| Formula | Space group | Case | Method | min. optical phonon freq. at Γ (imag. as negative) [1/cm] |
|---|---|---|---|---|
| Ni<sub>3</sub>In<sub>2</sub> | P-3m1, trigonal | - | PET-OMat-S (machine-learned potential) | 101.2 |
| Fe4NiAl5 | P4/mmm | - | EAM (force field) | 76.26 |
| PbTi2SnO6 | Fm-3m | - | SevenNet-l3i5 (machine-learned potential) | -200.4 |
| Na4Ba2SrCaBi4 | C2/m | - | SevenNet-0 (machine-learned potential) | 25.98 |
| Cs<sub>2</sub>CaPb<sub>2</sub>Te<sub>4</sub> | C2/m, monoclinic | - | PET-OMat-S (machine-learned potential) | 26.32 |
| half-Heusler ZrPdPb | - | - | MACE-MPA-0 (machine-learned potential) | 127.0 |
| Zr<sub>3</sub>TiSe<sub>8</sub> | Cmmm, orthorhombic | - | PBEsol | 12.41 |
| Li<sub>3</sub>AgF<sub>6</sub> | R3, rhombohedral | - | SevenNet-0 (machine-learned potential) | 112.8 |
| alpha-KrF2 | I4/mmm | at 4 GPa | LDA | 201.5 |
| CaVIrGe<sub>2</sub> | I-4m2, tetragonal | - | LDA | 45.57 |
| Pb<sub>2</sub>AlNbO<sub>6</sub> | Fm-3m, cubic | - | SevenNet-l3i5 (machine-learned potential) | -32.62 |
| tetrataenite (FeNi) | - | pressurized to 2 GPa | SevenNet-0 (machine-learned potential) | 176.5 |
| Pd<sub>2</sub>TeSe<sub>6</sub> | P-31m, trigonal | - | PBEsol | 62.25 |
| BeHg<sub>4</sub>Se<sub>5</sub> | I-4, tetragonal | - | PET-OMat-S (machine-learned potential) | 24.66 |
| PtCo<sub>3</sub> | Imm2, orthorhombic | - | PET-OMat-S (machine-learned potential) | 113.9 |
| V<sub>3</sub>Zn<sub>2</sub> | I4/mmm, tetragonal | - | PET-MAD-S 1.6 (machine-learned potential) | 87.83 |